r2SCAN run on trigonal cobalt nickel germanide CoNi3Ge2 [No. 156] (remark: doubtful: it includes the strain energy of another functional's geometry) finished: formation energy = -0.2 eV/atom
RPA@PBEsol run on Hf2Mn4Al3 [P-3m1], spins ferromagnetic (remark: doubtful: it includes the strain energy of another functional's geometry) finished: formation energy = -0.3 eV/atom
OFR2 run on tetragonal lutetium nickel silicide LuNiSi [No. 109] (remark: doubtful: it includes the strain energy of another functional's geometry) finished: formation energy = -0.8 eV/atom
PBEsol+D3(BJ) run on rhombohedral ordered K0.5Na0.5Sr0.5Ca0.5I3 [No. 146] (remark: doubtful: it includes the strain energy of another functional's geometry) finished: formation energy = -2.0 eV/atom
vdW-DF-cx run on trigonal lithium actinium arsenide Li3AcAs2 [No. 164] (remark: doubtful: it includes the strain energy of another functional's geometry) finished: formation energy = -1.0 eV/atom
vdW-DF2 run on trigonal ordered Ba0.5Sr0.5RuO3 [No. 156] (remark: doubtful: it includes the strain energy of another functional's geometry) finished: formation energy = -2.1 eV/atom
mBEEF run on rhombohedral Ga7As6Sb [No. 160] (remark: doubtful: it includes the strain energy of another functional's geometry) finished: formation energy = -0.4 eV/atom
rSCAN run on rhombohedral ordered Sn0.5Ge0.2Si0.3 [No. 160] (remark: doubtful: it includes the strain energy of another functional's geometry) finished: formation energy = 0.1 eV/atom